Computed values

[PET-OMat-S (machine-learned potential)] CuPt2NiAl4 (#65) (remark: doubtful: it relaxed to a cell whose proportions differ from the given one's by over 8%): lowest zone-centre optic mode frequency (negative when imaginary) = 55.17 cm-1
[DFT-r2SCAN] BaZnF4 (#63): lowest zone-centre optic mode frequency (negative when imaginary) = -84.53 cm-1, orientationally averaged electronic relative permittivity εr,∞ = 2.448, mean long-wavelength refractive index = 1.565; vs measured: BaZnF4 (Cmc21): refractive index = 1.507 (at 1060 nm, middle principal value)
[DFT-PBEsol] wurtzite-derived Zn2PN3, under uniaxial strain of +1% in the [100] direction: lowest zone-centre optic mode frequency (negative when imaginary) = 127.4 cm-1, orientationally averaged electronic relative permittivity εr,∞ = 5.467, mean long-wavelength refractive index = 2.338
[DFT-r2SCAN] Ag2MgGeS2Se2 (#42): lowest zone-centre optic mode frequency (negative when imaginary) = 40.23 cm-1
[DFT-HSE06] BiAlF6 (R-3), at 8 GPa: lowest zone-centre optic mode frequency (negative when imaginary) = 110.7 cm-1
[MACE-MPA-0 (machine-learned potential)] K2PbSnCl6 (#146): lowest zone-centre optic mode frequency (negative when imaginary) = 43.46 cm-1
[DFT-r2SCAN] beta-TaNO (P21/c), +1% biaxial strain in the (001) plane: lowest zone-centre optic mode frequency (negative when imaginary) = 123.9 cm-1, orientationally averaged electronic relative permittivity εr,∞ = 7.886, mean long-wavelength refractive index = 2.808
[DFT-PBEsol] Hg2ZnSeTe2 (Imm2), at 1.5 GPa: lowest zone-centre optic mode frequency (negative when imaginary) = 14.72 cm-1
[PET-OMat-S (machine-learned potential)] C15 TaV2, uniaxial strain ∥ [110]: -3%, transverse dimensions constant: lowest zone-centre optic mode frequency (negative when imaginary) = 152.7 cm-1
[DFT-r2SCAN] CdHg2Zn2S5 (#160): lowest zone-centre optic mode frequency (negative when imaginary) = 20.18 cm-1
[DFT-PBEsol] HfGeO4 (#31): lowest zone-centre optic mode frequency (negative when imaginary) = -52.15 cm-1, orientationally averaged electronic relative permittivity εr,∞ = 5.372, mean long-wavelength refractive index = 2.318
[DFT-r2SCAN] InAl3P3As (#156), at the lattice parameters of InGa3P3As: lowest zone-centre optic mode frequency (negative when imaginary) = 58.13 cm-1
[DFT-r2SCAN] In5AlP4Sb2 (#156): lowest zone-centre optic mode frequency (negative when imaginary) = 26.30 cm-1
[DFT (LDA)] 4H-SnS2, +5.4% [0001]/[1-100] shear strain: lowest zone-centre optic mode frequency (negative when imaginary) = 25.30 cm-1
[DFT-HSE06] anti-CdI2-type Ti2O (P-3m1): lowest zone-centre optic mode frequency (negative when imaginary) = 180.3 cm-1
[SevenNet-l3i5 (machine-learned potential)] SrBi2HfO6 (R3), at 3 GPa: lowest zone-centre optic mode frequency (negative when imaginary) = 81.15 cm-1
[PET-MAD-S 1.6 (machine-learned potential)] Y2Ga2Al3As7 (#160): lowest zone-centre optic mode frequency (negative when imaginary) = -34.12 cm-1
[DFT-PBEsol] Be2Mg2Se3Te (#160), under uniaxial strain of +2% in the [1-100] direction: lowest zone-centre optic mode frequency (negative when imaginary) = 21.57 cm-1
[DFT-PBEsol] Rb2InBiI6 (R3): lowest zone-centre optic mode frequency (negative when imaginary) = 24.04 cm-1
[DFT-PBEsol] CsRbH4N2 (Pm): lowest zone-centre optic mode frequency (negative when imaginary) = 41.91 cm-1, orientationally averaged electronic relative permittivity εr,∞ = 2.955, mean long-wavelength refractive index = 1.719
[DFT-PBEsol] CsNO3 (#59): lowest zone-centre optic mode frequency (negative when imaginary) = 32.95 cm-1, orientationally averaged electronic relative permittivity εr,∞ = 2.532, mean long-wavelength refractive index = 1.591; vs measured: CsNO3 (hexagonal, P31): refractive index = 1.55
[PBE0] Cu2ZnSiSSe3 (#8), (001)-plane biaxial strain: +1.6%: lowest zone-centre optic mode frequency (negative when imaginary) = 68.73 cm-1
[DFT-r2SCAN] Au2HgGeS2Te2 (#5): lowest zone-centre optic mode frequency (negative when imaginary) = 25.82 cm-1, orientationally averaged electronic relative permittivity εr,∞ = 8.721, mean long-wavelength refractive index = 2.953
[DFT-r2SCAN] Ca2InSbO6 (#12), (100)-plane biaxial strain: +0.8%: lowest zone-centre optic mode frequency (negative when imaginary) = 55.92 cm-1, orientationally averaged electronic relative permittivity εr,∞ = 3.888, mean long-wavelength refractive index = 1.972
[DFT-PBEsol] CrB4 (#71), (001)-plane biaxial strain: +0.8%: lowest zone-centre optic mode frequency (negative when imaginary) = 381.9 cm-1
[PET-MAD-S 1.6 (machine-learned potential)] InGa5Sb3As3 (#156): lowest zone-centre optic mode frequency (negative when imaginary) = 30.45 cm-1, average lattice thermal conductivity at 300 K = 15.07 W m⁻¹ K⁻¹, κL (⊥ c, 300 K) = 17.28 W m⁻¹ K⁻¹, lattice thermal conductivity κL along c at 300 K = 10.64 W m⁻¹ K⁻¹, κl,avg (300 K, no isotope scattering) = 15.27 W m⁻¹ K⁻¹
[SevenNet-0 (machine-learned potential)] CdB2SiO6 (#148): lowest zone-centre optic mode frequency (negative when imaginary) = 142.0 cm-1
[DFT-r2SCAN] Al4P2AsSb (#121): lowest zone-centre optic mode frequency (negative when imaginary) = 114.2 cm-1, average lattice thermal conductivity at 300 K = 39.40 W m⁻¹ K⁻¹, κL (⊥ c, 300 K) = 42.71 W m⁻¹ K⁻¹, lattice thermal conductivity κL along c at 300 K = 32.78 W m⁻¹ K⁻¹, κl,avg (300 K, no isotope scattering) = 40.21 W m⁻¹ K⁻¹
[GFN1-xTB (tight binding)] V3C2N (#71), (001)-plane biaxial strain: +0.5%: lowest zone-centre optic mode frequency (negative when imaginary) = 164.2 cm-1
[DFT-PBEsol] CsRbK2Cd4As4 (#12), uniaxial strain ∥ [001]: +2.4%, transverse dimensions constant: lowest zone-centre optic mode frequency (negative when imaginary) = 35.46 cm-1
[DFT-PBEsol] LiInTe2 (#164), under an applied pressure of 4 GPa: lowest zone-centre optic mode frequency (negative when imaginary) = 101.2 cm-1
[DFT-r2SCAN] Na2InGaTe4 (I-4): lowest zone-centre optic mode frequency (negative when imaginary) = 35.12 cm-1, orientationally averaged electronic relative permittivity εr,∞ = 5.836, mean long-wavelength refractive index = 2.416